Task: estimate the r2SCAN result for Tl2CuAsO4 (P21).
Answer: quadrupole coupling size (As) 36.6 MHz and highest NQR line (As) 19.4 MHz

Q: What does r2SCAN give for ScInWO₆ (P3̄1c, trigonal)?
A: The quadrupole coupling size (O) is 2.86 MHz and the highest NQR line (O) is 0.823 MHz.

Task: estimate the r2SCAN result for Rh₅Ga₂As (Pbam, orthorhombic).
Answer: quadrupole coupling size (As) 75.3 MHz and highest NQR line (As) 37.6 MHz

Q: What does r2SCAN give for Ti2RuPt (P4/mmm)?
A: The quadrupole coupling size (Ru) is 17.9 MHz and the highest NQR line (Ru) is 5.38 MHz.